DFT results

* diamond cubic silicon, Co–C defect pair (Co_i–C_Si), charge 0, spin 1/2, about C2v symmetry, nucleus: Si with 4 Si at 2.35 to 2.36 Å, 4.56 Å from the atom with the most spin, mean of 4 alike: PBEsol on HSE06 geometries (remark: the isotropic part lacks core polarization) ²⁹Si isotropic hyperfine coupling constant -11.5 MHz, anisotropic part b of the silicon-29 hyperfine interaction (where A∥ = a + 2b) -1.92 MHz